Computed values

crystal & space group & method & result \\
\hline
Ba$_{2}$InPaO$_{6}$ & Fm$\bar{3}$m, #225 & DFT-HSE06 & theoretical least direct gap 5.23 eV; theoretical band gap with spin-orbit coupling 4.89 eV; theoretical least direct gap with spin-orbit coupling 4.89 eV \\
Sr$_{2}$YFe$_{2}$GaO$_{7}$ & Cc, #9 & DFT-HSE06 & theoretical least direct gap 2.36 eV \\
YMnAlO$_{5}$ & Pbam, #55 & DFT-HSE06 & theoretical least direct gap 3.82 eV \\
CaMg$_{2}$Sb$_{2}$ & P$\bar{3}$m1, #164 & DFT-HSE06 & theoretical least direct gap 2.06 eV; theoretical band gap with spin-orbit coupling 1.14 eV; theoretical least direct gap with spin-orbit coupling 1.88 eV \\
Cs$_{3}$RuOF$_{5}$ & I4mm, #107 & DFT-HSE06 & theoretical least direct gap 3.28 eV \\
Ca7RuN6 & Pbcn & DFT-HSE06 & theoretical least direct gap 1.18 eV; theoretical band gap with spin-orbit coupling 1.19 eV \\
LiSrNp$_{2}$O$_{8}$ & C2/m, #12 & DFT-HSE06 & theoretical least direct gap 2.35 eV \\
ZrOSe & P2$_{1}$3, #198 & DFT-HSE06 & theoretical least direct gap 3.62 eV; theoretical band gap with spin-orbit coupling 2.80 eV; theoretical least direct gap with spin-orbit coupling 3.50 eV \\